r2SCAN+D4 gives the (210) surface of Th2CI3 (Pbcn, no. 60) a surface energy of 0.16 J/m².